[HSE06 ΔSCF] SiO2 on the polar faces of Al0.25Ga0.75N, Ga atom (bonded to 3 N at 2.17 to 2.27 Å; 0.0 Å from the defect's centre; 0.2 Å into the Al0.25Ga0.75N from the interface at the metal face (0001) of Al0.25Ga0.75N) at a Ga dangling bond (backed by three N) (charge -1; 0.2 Å into the Al0.25Ga0.75N from the interface at the metal face (0001) of Al0.25Ga0.75N) in a stack (remark: atoms' shifts narrowly missed their lab check; one small model of the interface): Ga 2p core-level shift relative to the mean binding energy inside defect-free Al0.25Ga0.75N = -1.82 eV
[r²SCAN+rVV10] LaAlO3 in the amorphous state, reaction Al-O + H2O → Al-OH + H-O of one molecule with one Al-O bond, at a 1.78 Å Al–O bond taken as representative, attacked Al coordinated to 4 O, leaving O to 2 Al and 1 La at angles of 114° and 122° to the bond, IS with the molecule adjacent (remark: a learned potential made the glass; other bonds change too): Bader effective charge of the Al being attacked = 2.47 e, QTAIM charge of the leaving O atom = -1.62 e, Bader charge q of the O from the incoming molecule = -1.34 e, Bader charge on the transferred H atom = 0.64 e
[rev-vdW-DF2] clean rhenium (0001) surface, ordered monolayer of the amine C10H6F17N (R-NH2 → RNH2*, R = 1H,1H,2H,2H-perfluorodecyl), 3.81 molecules per square nanometre, with 1 in the computational cell (remark: this kind of calculation missed its lab check; such changes were mostly too negative): ΔWF upon coating = -1.46 eV
[DFT (r2SCAN)] HZO (HfZrO4) in Pc, Hf vacancy (VHf), spin magnetic moments of 0 and 1 μB in charge states 0 and -1, respectively (remark: the same atoms are lower as another defect; a lower electronic state was found; the carrier changes its orbital on the way; one vibration describes it poorly; from an extrapolated curve; such barriers missed their lab check, and real ones can be far lower): classical electron trapping barrier from configuration-coordinate potential energy curves, defect charge 0 before capture = 0.00 eV
[BEEF-vdW on rev-vdW-DF2 geometries] bare tetragonal SrTiO3(001), SrO-ended, ordered monolayer of the thiol C6H6S (R-SH → RS* + H*, R = phenyl, H* on a surface anion), 3.3 molecules per square nanometre, with 1 in the computational cell (remark: this kind of calculation missed its lab check; such changes were mostly too negative): work function change upon coating (vacuum level shift, no band bending) = 3.05 eV
[HSE06 ΔSCF on r²SCAN geometries] Ga-Zn-O in the amorphous phase (Ga:Zn at. ratio 5:1), Ga atom (with a share of the trapped electrons; neighbours O at 1.90, 1.96 and 1.99 Å; nearest metal Zn at 2.60 Å; 1.54 Å from the defect) at an O vacancy (charge 0; the missing O was bonded to 1 Ga and 2 Zn; nearest metals Ga at 1.5 Å, Zn at 1.6 Å, Zn at 2.5 Å, Ga at 3.2 Å and Ga at 3.5 Å) (remark: not checked against measurements; a learned potential made the glass): core-electron binding energy shift ΔCEBE of Ga 2p from the Ga mean in the defect-free film = -0.68 eV
[DFT (r2SCAN)] vacant O site near the interface of the HfO2/SiO2 stack on the (001) face of Si, 2.3 Å into amorphous SiO2 from interface 3 (second SiO2/HfO2 interface), site bonded to 2 Si (remark: one site in one model; shallow levels aren't counted): stable charge state throughout the Si band gap = 0.00 e
[rev-vdW-DF2//r²SCAN+rVV10] EtSH adsorbed on GaAs(100)-(2×2), ending in As-S pairs, associative (non-dissociative) adsorption at 0.78 nm⁻² (remark: not checked against measurements): energy of adsorption, negative when adsorption is favorable = -0.58 eV
[r²SCAN + transition-state theory with a kT/h prefactor] Si dangling bond back-bonded to three O atoms near the SiO2/Si(001) interface, 3.1 Å into the amorphous SiO2 from interface 1, total charge 0, reaction: Si• + HCl → Si-Cl + H (remark: one path at one site in one model; not checked against measurements): base-10 logarithm of the zero-point-corrected forward rate in s⁻¹ at 125 °C = 8.5, base-10 logarithm of the zero-point-corrected forward rate in s⁻¹ at 400 °C = 10.5, decadic logarithm of the ZPVE-corrected rate constant of the reverse reaction in s⁻¹ at 125 °C = 2.5, decadic logarithm of the ZPVE-corrected rate constant of the reverse reaction in s⁻¹ at 400 °C = 7.0
[HSE06 on r²SCAN geometries] amorphous Ga-Zn oxide (Ga:Zn = 1:1), Ga atom (with a share of the trapped electrons; neighbours O at 1.85, 1.99 and 2.05 Å; nearest metal Zn at 2.36 Å; 2.46 Å from the defect) at interstitial H (charge -1; as a hydroxyl; nearest metals Ga at 2.5 Å, Ga at 2.6 Å, Zn at 2.6 Å, Zn at 2.9 Å and Zn at 3.4 Å) (remark: such values missed their lab check; a learned potential made the glass; metals trap two of the electrons; includes a lasting rearrangement of the glass): C_Q (e²qQ/h) of ⁷¹Ga = -43.9 MHz, asymmetry η_Q of the quadrupole coupling tensor = 0.16
[HSE06 on r²SCAN geometries] In-Ga-Zn oxide (amorphous, 1:2:1 metal atomic ratio), Zn atom (bonded to 4 O; 2.87 Å from the defect) at interstitial H (charge -1; as a hydroxyl; nearest metals Zn at 2.5 Å, Ga at 2.5 Å, Ga at 2.6 Å, Zn at 2.9 Å and Ga at 3.1 Å) (remark: such values missed their lab check; a learned potential made the glass; it may ionize in a larger cell; metals trap two of the electrons, and in HSE06 such forms are almost never as stable as charge +1; includes a lasting rearrangement of the glass): ⁶⁷Zn quadrupolar coupling constant C_Q = -10.1 MHz
[HSE06 on r²SCAN geometries] amorphous Ga-Zn oxide (Ga:Zn = 1:5), O atom (bonded to 1 Ga and 3 Zn; 2.73 Å from the defect) at an O vacancy (charge +2; the missing O was bonded to 1 Ga and 2 Zn; nearest metals Ga at 2.4 Å, Zn at 2.7 Å, Zn at 2.7 Å, Zn at 2.7 Å and Zn at 2.8 Å) (remark: such values missed their lab check; a learned potential made the glass): ¹⁷O quadrupolar coupling constant C_Q = -3.09 MHz
[rev-vdW-DF2//r²SCAN+rVV10] chlorinated m-HfO2(-111), Cl areal density 9.2 × 10¹⁴ cm⁻², reaction Hf* + 4 Cl* + 2 CF3COOH(g) → Hf vacancy + HfCl2(CF3COO)2(g) + 2 HCl(g) at a top Hf atom (originally bonded to 4 O and 3 Cl), 1.31 nm² slab cell (remark: r2SCAN+rVV10 missed its lab check on which materials etch; includes the strain of a crowded layer; may include a rearrangement of the surface): energy of the overall reaction per atom removed = 0.95 eV
[DD-PBE0 on HSE06 geometries] wurtzite ZnO in P63mc, Ag on Zn's site next to a vacancy of O, charge +2, spin 1/2, about Cs symmetry, nucleus: Zn with 4 O at 1.95 to 2.00 Å, 3.07 Å from the atom with the most spin, mean of 2 alike (remark: the isotropic part lacks core polarization): ⁶⁷Zn isotropic hyperfine interaction A_iso = -5.92 MHz, ⁶⁷Zn anisotropic hyperfine constant b (A∥ = a + 2b) = 0.88 MHz
[DFT (r2SCAN)] Ta4N5 in I4/m, Ni substitutional on Ta (NiTa): QTAIM atomic charge q(Ni) = 0.80 e, local magnetic moment on Ni = 0.9 Bohr magnetons, defect relaxation volume = -0.6 Å^3, shortest nickel-nitrogen distance = 1.92 Å
[LAK ΔSCF on r²SCAN geometries] monoclinic HfO2(010) between TiN(001) electrodes, O atom (bonded to 2 Hf at 2.00 to 2.09 Å and 1 Ti at 2.02 Å; 2.7 Å from the defect's centre; 2.0 Å into the monoclinic HfO2(010) from the electrode's outer plane) at an O vacancy (2.2 Å into the monoclinic HfO2(010) from the electrode's outer plane) in a stack (remark: atoms' shifts narrowly missed their lab check; one small model of the interface; the stack has a lower, rebuilt form; the oxide's binding energies are probably too high): O 1s BE (vs. E_F, calibrated to one measured line) = 530.70 eV